Computed values

Crystal; Space group; System; Theory; Remark; Result; experiment
Ba4 Cu1 Pd1 Zn2; P-6m2, #187; -; rVV10; -; V/N 37.3 A^3/atom; -
C1 Ge1 La1 Zn2; Cmcm, #63; biaxially strained by +1.6% in the (001) plane; r2SCAN meta-GGA; -; "distance from C to its farthest first-shell neighbor 1.974 angstrom; ε_zz (z normal to the (001) plane) -1.317 %"; -
Mg1 Po1; F-43m, #216; -; r2SCAN meta-GGA; -; V/N 36.9 A^3/atom; -
Ge2 Os2 Pu1; I4/mmm, #139; -; DFT-LDA; -; "density of states within about 0.2 eV of the Fermi energy 2.139 states/eV per atom; degree of spin polarisation around E_F 75.09 %; largest atomic spin magnetic moment 4.849 μ_B"; -
Mg2MnCl6; C2/m; spins alternating (001) planes; rMS-RPBEl; doubtful: it includes the strain energy of another functional's geometry; total energy relative to the ferromagnetically initialized calculation -0.56 meV per Mn atom; -
Sr2ZrTaO6; Fm-3m; -1.5% uniaxial strain along [110], other dimensions held; PET-OMat-S (machine-learned potential); -; "energy difference ΔE with respect to the unstrained lattice 2.566 meV per atom; stress along the uniaxial loading direction (positive for tension) -3.933 GPa"; -
S3 Sn1 Th1; P21/m, #11; -; DFT (PBEsol); -; "direction-averaged hole mass m_h (harmonic mean) 0.951 mₑ; isotropic shear modulus μ (Hill approximation) 31.14 GPa; Young's modulus (Voigt–Reuss–Hill average) 78.74 GPa; isotropic Poisson ratio (VRH) 0.264; polycrystalline P-wave velocity 3.969 km s⁻¹"; -
Rb2UBr6; Fm-3m; -; v2-sregTM; -; largest atomic spin magnetic moment 2.107 μ_B; -
Co1 In1 Pd4; Cmmm, #65; -; PET-OMat-S (machine-learned potential); -; V/N 15.5 A^3/atom; -
NaAlW2O8; P-3m1; -; MS0; -; "strong-absorption onset (α = 10 μm⁻¹) 5.051 eV; reflectivity at 589 nm 10.70 %; 589 nm refractive index 1.972; k at 589 nm 0.000; 193 nm refractive index 1.694; k at 193 nm 0.758"; NaAlW2O8 (orthorhombic): refractive index 1.702 (at 589 nm, greatest principal value)
Co3 In12 Ni1; Amm2, #38; -; PET-OMAD-S (machine-learned potential); -; V/N 20.2 A^3/atom; -
Ag2 Ge1 Te3; Cmc21, #36; biaxially strained by -4.5% in the (100) plane; HSE06 hybrid DFT; -; "distance from Te to its farthest first-shell neighbor 2.817 angstrom; ε_zz (z normal to the (100) plane) 4.815 %"; -
Co2 Cr1; Pnma, #62; fixed CrRh2 cell; DFT (PBEsol); doubtful; "avg. NN distance r_NN 2.554 angstrom; mean distance d_avg of the 12 nearest atoms from the Co site 2.619 angstrom"; -
Ba4Zn3Al; Pmm2; +2.25% shear strain between [100] and [001]; PET-OMAD-S (machine-learned potential); -; "energy difference ΔE with respect to the unstrained lattice 0.240 meV per atom; shear stress τ 0.120 GPa"; -
Co2 Cr1 Ge1; P4/mmm, #123; biaxially strained by +1.6% in the (110) plane; WC; -; "density of states within about 0.2 eV of the Fermi energy 0.516 states/eV per atom; average Fermi velocity 2.307 10⁵ m/s; degree of spin polarisation around E_F 86.51 %; largest atomic spin magnetic moment 1.995 μ_B"; -
Al1 Cr1 N2 Ti4; P-6m2, #187; -; DFT (PBEsol); -; net spin moment 0.31 Bohr magnetons per atom; -
Ca1 Ge1 O7 Si1 Zr1; P1, #1; biaxially strained by -0.8% in the (001) plane; GLLB-SC; -; calculated smallest direct gap 8.122 eV; -
Cd2 Co3; P4/mmm, #123; -; DFT-LDA; doubtful: it includes the strain energy of another functional's geometry; E_f 0.39 eV per atom; -
Al2 Ni1 Rh1; Fm-3m, #225; -; DFT (PBEsol); -; E_f -0.83 eV per atom; -
corundum-type In2O3; R-3c; +1.5% shear strain between [0001] and [1-100]; r2SCAN meta-GGA; doubtful; direction-averaged hole mass m_h (harmonic mean) 1.621 mₑ; -
Fe1 Ga1 Hf1 Pd1; F-43m, #216; -; r2SCAN meta-GGA; not the ground state; "density of states within about 0.2 eV of the Fermi energy 0.539 states/eV per atom; average Fermi velocity 3.956 10⁵ m/s; degree of spin polarisation around E_F -8.86 %; isotropic shear modulus μ (Hill approximation) 53.58 GPa; Young's modulus (Voigt–Reuss–Hill average) 143.2 GPa; C11 195.5 GPa"; -
ordered Sn0.3Ge0.7; I-4m2, #119; -; DFT (PBEsol); -; E_f 0.06 eV per atom; -
Al4 N1 P1 Sb2; I-42m, #121; -; r2SCAN meta-GGA; -; E_f -0.45 eV per atom; -
Co1 Fe5 Zn2; Pbam, #55; -; r2SCAN meta-GGA; -; calculated energy band gap 0.00 eV; -
Co1 Mn3 Ni1 Pt1; P4mm, #99; -; AM05; -; E_f -0.03 eV per atom; -
C26H10N4; P-1, #2; 8 GPa; PET-OMat-S+D3(BJ) (machine-learned potential); -; lowest zone-centre optic mode frequency (negative when imaginary) 66.99 cm⁻¹; -
Ir1 Mn2 O4; P2/m, #10; -; vdW-DF-cx; doubtful: it includes the strain energy of another functional's geometry; E_f -1.11 eV per atom; -
Bi1 Cu1 Fe1; P4/nmm, #129; uniaxial strain ∥ [001]: +1.6%, transverse dimensions constant; DFT-LDA; -; net spin moment 0.77 Bohr magnetons per atom; -
C54 TiGe2; -; uniaxial strain ∥ [010]: +3%, transverse dimensions constant; optB88-vdW; -; density of states within about 0.2 eV of the Fermi energy 0.387 states/eV per atom; -
SiO2; P1; -; SCAN; -; calculated energy band gap 6.45 eV; SiO2 (α-quartz, P3121): band gap 8.9 eV
W; P63/mmc; -; DFT (PBEsol); -; "density of states within about 0.2 eV of the Fermi energy 0.999 states/eV per atom; average Fermi velocity 5.234 10⁵ m/s; E − E(Pm-3n) 414.9 meV per atom"; -
NaCd2InSe4; I-42m; on the lattice of AgCd2InSe4; evGW@r2SCAN; -; calculated energy band gap 2.53 eV; -